First-principles data

Task: estimate the HSE12s result for the Zr-Cu-Sn compound Zr2CuSn (P4/mmm) (on the lattice of Ti2CuSn) (remark: doubtful).
Answer: mean carrier speed at the Fermi energy 4.375 10⁵ m/s

Q: What does r²SCAN give for Fe2BiSbO8 (Immm)?
A: The magnetic moment is 0.0 μ_B/atom.

Q: What does mBJ give for rubidium azide (R-3m) (remark: doubtful)?
A: The directional harmonic mean hole mass ⟨1/mh*⟩⁻¹ is 3.785 m_0.

Q: What does mBJ give for ordered Zn0.5Hg0.5SiO3 (R3)?
A: The directional harmonic mean hole mass ⟨1/mh*⟩⁻¹ is 2.019 m_0.

Q: What does GGA-PBEsol give for titanium tantalum carbide (TiTa2C2) (Immm)?
A: The E_f is -0.7 eV per atom.

Task: estimate the LAK result for the Ba-Sr-Sc compound Ba2SrSc (F-43m).
Answer: E_f 0.3 eV per atom

Q: What does GGA-PBEsol give for ordered Si1.5Ge0.5C (I-4m2) (+1.5% biaxial strain in the (100) plane)?
A: The volume per atom is 13 Å³ per atom.

Task: estimate the r²SCAN result for barium vanadium oxide (Ba2V3O9) (P21) (+2.25% uniaxial strain along [001]).
Answer: maximum site-projected spin moment 0.770 Bohr magnetons

Q: What does r²SCAN give for ordered Mg0.4Zn0.6Se (I-4m2)?
A: The volume per atom is 24 Å³ per atom.

Q: What does r²SCAN give for GeGa2O4 (Ama2)?
A: The εs is 9.

Task: estimate the GGA-PBEsol result for FrCsAt2 (P4/mmm) (-1.6% biaxial strain in the (001) plane).
Answer: frequency of the lowest Γ-point optical mode (negative values denote imaginary frequencies) 30.68 1/cm, average ε∞ 4.037, mean long-wavelength refractive index 2.009 and double refraction (ne − no) 0.000

Task: estimate the optB88-vdW result for Nb2Mo2CN3 (P3m1) (remark: doubtful: it includes the strain energy of another functional's geometry).
Answer: E_f -0.8 eV per atom

Q: What does PET-OMat-S (machine-learned potential) give for the Pd-Cu-Zn compound Pd2CuZn (C2/m)?
A: The volume per atom is 14 Å³ per atom.

Q: What does r²SCAN give for the Al-Sn-Cu compound AlSn3Cu2 (Fmm2) (-1.2% uniaxial strain along [010])?
A: The frequency of the lowest Γ-point optical mode (negative values denote imaginary frequencies) is 71.57 1/cm.

Task: estimate the SevenNet-l3i5 (machine-learned potential) result for the Li-Lu-Ni-Sn compound LiLuNiSn (F-43m) (+1% biaxial strain in the (001) plane) (remark: without LO-TO splitting).
Answer: highest-frequency Γ mode without LO–TO splitting 363 1/cm

Task: estimate the HSE06 result for PdAu2Zn2 (R-3m) (at 4.5 GPa).
Answer: volume per atom 15 Å³ per atom

Task: estimate the r²SCAN result for the Y-Au-In compound Y2Au2In (Cmmm).
Answer: calculated density 9.672 g/cm³, average nearest-neighbor distance ⟨dNN⟩ 2.898 angstrom, unit-cell edge length a 4.553 angstrom, unit cell dimension b 14.51 angstrom, c-axis lattice parameter 3.569 angstrom and average distance from the In site to its 2 nearest neighbors 2.821 angstrom

Task: estimate the PBEsol+DMFT result for the Hf-Ti-Ag compound HfTiAg (P4/nmm).
Answer: largest local d moment surviving at long times in the paramagnet 0.181 Bohr magnetons, largest unscreened (instantaneous) d-shell local moment 1.656 Bohr magnetons and quasiparticle mass enhancement 1/Z 1.132

Task: estimate the PBEsol+D3(BJ) result for BaCaSe6 (Amm2).
Answer: volume per atom 27 Å³ per atom

Q: What does r²SCAN give for GaAl2BAs4 (Pm)?
A: The calculated density is 4.425 g/cm³, the average nearest-neighbor distance ⟨dNN⟩ is 2.278 angstrom, the unit-cell edge length a is 5.495 angstrom, the unit cell dimension b is 3.834 angstrom, the c-axis lattice parameter is 7.734 angstrom and the interaxial angle β in the conventional cell is 90.11 deg.

Task: estimate the rVV10 result for zirconium lead platinum sulfide (ZrPbPtS6) (P3m1).
Answer: single-crystal elastic constant C44 8.92 GPa and Hill-averaged Poisson ratio 0.282

Q: What does r²SCAN give for aluminum monoselenide (P63/mmc) (remark: doubtful: it includes the strain energy of another functional's geometry)?
A: The energy difference ΔE with respect to the R3m phase is 487.0 meV atom⁻¹.

Q: What does GGA-PBEsol give for the Ti-Mo-Rh compound Ti2Mo2Rh (I4/mmm)?
A: The frequency of the lowest Γ-point optical mode (negative values denote imaginary frequencies) is 125.4 1/cm, the e-ph resistivity at 300 K (I ∥ ab) is 10.55 μΩ·cm, the c-axis electron-phonon resistivity at 300 K is 40.07 μΩ·cm, the electron-phonon interaction constant lambda is 0.216 and the conduction-electron mean free path at 300 K is 13.37 nm.

Q: What does MACE-MPA-0 (machine-learned potential) give for RbTlSb2S4 (C2) (remark: doubtful: it relaxed to a cell whose proportions differ from the given one's by over 8%)?
A: The volume per atom is 33 Å³ per atom.

Task: estimate the PET-OMAD-S+D3(BJ) (machine-learned potential) result for lithium barium silver phosphide (LiBa2AgP2) (P-6m2).
Answer: compression modulus 53 GPa

Q: What does GGA-PBEsol give for ordered Mg0.2Zn0.8Se0.4Te0.6 (R3m)?
A: The volume per atom is 27 Å³ per atom.

Task: estimate the optPBE-vdW result for Ag2ZnGeTe4 (I-42m).
Answer: volume per atom 32 Å³ per atom

Q: What does GGA-PBEsol give for bismuth selenide (Bi2Se5) (Fdd2)?
A: The computed minimum vertical band gap is 0.362 eV.

Task: estimate the LDA result for NbRuNiAl (I-4m2).
Answer: E_f -0.4 eV per atom

Task: estimate the r²SCAN result for magnesium aluminum tin oxide (MgAl2SnO6) (R3) (+1% biaxial strain in the (0001) plane).
Answer: ε⊥ (normal to the (0001) plane) -0.576 %

Q: What does LDA give for Au2CdGeSe2Te2 (C2)?
A: The volume per atom is 26 Å³ per atom.

Q: What does EAM (force field) give for Cu3Au-type PtCu3 (at 3 GPa) (remark: without LO-TO splitting)?
A: The highest-frequency Γ mode without LO–TO splitting is 281 1/cm.